DFT results

[DFT-HSE06] Ti6Hf2C5 (Cm), Mo substitutional on Hf (4-fold site), 1 of 4 replaced: density of states N(E) averaged over approximately EF ± 0.4 eV = 0.323 states/eV per atom
[SOGGA] NbHfO4 (P-421m), F substitutional on O (next to 2 Hf and 1 Nb), 1 of 16 replaced: density of states N(E) averaged over approximately EF ± 0.4 eV = 0.505 states/eV per atom
[DFT-PBEsol] InPdPtSc (F-43m), Cd substitutional on In, 1 of 8 replaced: density of states N(E) averaged over approximately EF ± 0.4 eV = 0.490 states/eV per atom
[DFT-PBEsol] Ni5Cr3 (Cmmm), neutral missing Ni atom (site 1 of 3), simulation box of 32 atoms (remark: doubtful): density of states N(E) averaged over approximately EF ± 0.4 eV = 1.241 states/eV per atom, spin polarisation near the Fermi level = 33.28 %, total spin magnetic moment of the cell = 7.726 Bohr magnetons, largest single-site spin moment (m_max) = 1.831 Bohr magnetons
[DFT (LDA)] GaMo4S8 (F-43m) (remark: doubtful: the cells may differ in a second way, such as a distortion that only some of them made, so their differences needn't come from the stated change): density of states N(E) averaged over approximately EF ± 0.4 eV = 0.540 states/eV per atom
[WC] InTeS (Cmcm): density of states N(E) averaged over approximately EF ± 0.4 eV = 0.216 states/eV per atom
[DFT-r2SCAN] Ni4PdTi (F-43m), Au substitutional on Pd, 1 of 4 replaced: density of states N(E) averaged over approximately EF ± 0.4 eV = 0.923 states/eV per atom
[WC] Cr10WRe (P-1): density of states N(E) averaged over approximately EF ± 0.4 eV = 0.891 states/eV per atom
[DFT-r2SCAN] Sn3Cd5Se8 (R-3m), neutral Sn antisite on the Cd site (site 2 of 3), simulation box of 32 atoms: density of states N(E) averaged over approximately EF ± 0.4 eV = 0.124 states/eV per atom
[LAK] AlAgPtY3Mg3 (P-6): density of states N(E) averaged over approximately EF ± 0.4 eV = 0.623 states/eV per atom
[DFT-HSE06] L12 Rh3Ta, Ag substitutional on Ta, 1 of 8 replaced: density of states N(E) averaged over approximately EF ± 0.4 eV = 0.438 states/eV per atom
[DFT (LDA)] IrTiGe (P-6m2): density of states N(E) averaged over approximately EF ± 0.4 eV = 0.648 states/eV per atom
[DFT-HSE06] Mo2WTa (Imm2): density of states N(E) averaged over approximately EF ± 0.4 eV = 0.361 states/eV per atom
[DFT-r2SCAN] RhNb (P4/mmm), Re substitutional on Nb, 1 of 16 replaced: density of states N(E) averaged over approximately EF ± 0.4 eV = 0.754 states/eV per atom
[DFT-PBEsol] InAuZr (P63mc), W substitutional on Zr, 1 of 12 replaced: density of states N(E) averaged over approximately EF ± 0.4 eV = 0.500 states/eV per atom
[DFT (LDA)] NiAgCu2 (I4/mmm), neutral H interstitial, 32-atom cell: density of states N(E) averaged over approximately EF ± 0.4 eV = 0.567 states/eV per atom
[MS-PBEl] ZnAgPt2Sc4 (R-3m), neutral Sc antisite on the Pt site, simulation box of 32 atoms: density of states N(E) averaged over approximately EF ± 0.4 eV = 0.710 states/eV per atom
[DFT-r2SCAN] AuNb2C (R-3m): density of states N(E) averaged over approximately EF ± 0.4 eV = 0.492 states/eV per atom
[vdW-DF-cx] In11Sr3 (C2/m), La substitutional on Sr (12-fold site), 1 of 6 replaced: density of states N(E) averaged over approximately EF ± 0.4 eV = 0.379 states/eV per atom
[DFT-PBEsol] L12 MnPt3 (Pm-3m), Pd substituting for Mn, 1 in 8: density of states N(E) averaged over approximately EF ± 0.4 eV = 0.999 states/eV per atom, spin polarisation near the Fermi level = 28.87 %, total spin magnetic moment of the cell = 28.89 Bohr magnetons, largest single-site spin moment (m_max) = 3.778 Bohr magnetons
[DFT-PBEsol] Au2RhY (P4/mmm), Hf substitutional on Y, 1 of 8 replaced: density of states N(E) averaged over approximately EF ± 0.4 eV = 0.235 states/eV per atom
[vdW-DF3-opt1] PdNiSe2 (Pnnm): density of states N(E) averaged over approximately EF ± 0.4 eV = 0.643 states/eV per atom
[DFT-HSE06] Ta9Mo (C2/m): density of states N(E) averaged over approximately EF ± 0.4 eV = 0.977 states/eV per atom
[HSE03] Pd2NiAg3Sn2 (Pm), Au substituting for Pd (site 2 of 2), 1 in 8: density of states N(E) averaged over approximately EF ± 0.4 eV = 0.355 states/eV per atom
[r2SCAN+rVV10] PdAgF4 (C2/c): density of states N(E) averaged over approximately EF ± 0.4 eV = 0.534 states/eV per atom
[MS-PBEl] D019 WCo3 (P63/mmc), Ti substituting for W, 1 in 6: density of states N(E) averaged over approximately EF ± 0.4 eV = 0.584 states/eV per atom, spin polarisation near the Fermi level = 1.50 %, total spin magnetic moment of the cell = 7.934 Bohr magnetons, largest single-site spin moment (m_max) = 0.610 Bohr magnetons
[DFT-HSE06] A15 AlV3, Ag substitutional on Al, dopant: Ag, 25%: density of states N(E) averaged over approximately EF ± 0.4 eV = 0.746 states/eV per atom, spin polarisation near the Fermi level = -3.84 %, total spin magnetic moment of the cell = 3.94 Bohr magnetons, largest single-site spin moment (m_max) = 0.260 Bohr magnetons
[DFT (LDA)] Cr2La2C3 (C2/m), Cu substitutional on Cr, 1 of 8 replaced: density of states N(E) averaged over approximately EF ± 0.4 eV = 0.661 states/eV per atom
[DFT-PBEsol] Ge2Si7C (R3m), neutral missing Si atom (site 1 of 7), simulation box of 30 atoms (remark: doubtful: it relaxed to a cell whose proportions differ from the given one's by over 8%): density of states N(E) averaged over approximately EF ± 0.4 eV = 0.183 states/eV per atom
[DFT-PBEsol] Ca3Mg7In4 (P-1), neutral H interstitial, 28-atom cell: density of states N(E) averaged over approximately EF ± 0.4 eV = 0.450 states/eV per atom
[DFT-PBEsol] Pd9Hf2Mg (P4/mmm), neutral Mg antisite on the Hf site, simulation box of 24 atoms: density of states N(E) averaged over approximately EF ± 0.4 eV = 0.699 states/eV per atom
[r2SCAN+SOC] W3Ta3C2N4 (P3m1), neutral missing Ta atom (site 1 of 3), simulation box of 48 atoms: density of states N(E) averaged over approximately EF ± 0.4 eV = 0.209 states/eV per atom